Simulation summary

- P63mc CdS(11-20) on Fm-3m Na2Se(110), fit 3: r2SCAN+rVV10 with HSE06 band edges valence band offset ΔE_v (positive if lower in Na2Se) -0.398 eV, conduction band offset ΔE_c (positive if lower in Na2Se) -1.15 eV
- cubic BaSnO3(100) deposited on palmierite-type Ba3V2O8(0001): r2SCAN+rVV10 with HSE06 band edges valence band offset ΔE_v (positive if lower in Ba3V2O8) 0.902 eV, conduction band offset ΔE_c (positive if lower in Ba3V2O8) -1.86 eV
- Fm-3m Pt(111) on F-43m CdS(111)A: r2SCAN+rVV10 (remark: this method failed a lab check: work of separation) separation work 2.00 J m-2
- cubic Fe(110) on a rhombohedral B6As(01-12) substrate: r2SCAN+rVV10 (remark: this method failed a lab check: work of separation) separation work 3.55 J m-2